MnFe2CoB2 in Cm by r2SCAN => electronic density of states near the Fermi level (within about 0.2 eV) 0.510 states/eV per atom, degree of spin polarisation around EF -52.09 %, maximum site-projected spin moment 2.816 μ_B
CsCl-type CoSi in Pm-3m by PBEsol => electronic density of states near the Fermi level (within about 0.2 eV) 0.898 states/eV per atom, degree of spin polarisation around EF -52.09 %, maximum site-projected spin moment 0.474 μ_B